{"compound": "freestanding (110)-oriented rutile SnO2 (P42/mnm) film 4 cation layers thick", "system": "2×1 cell, with 1 × (O replaced by 2 Cl) on each face per 43 Å² cell", "method": "r2SCAN+rVV10", "remark": "not checked against measurements", "mean interplanar spacing of cation planes 1 and 2 over both film surfaces, indexed from each surface inwards [Å]": 3.373, "mean interplanar spacing of cation planes 2 and 3 over both film surfaces, indexed from each surface inwards [Å]": 3.362}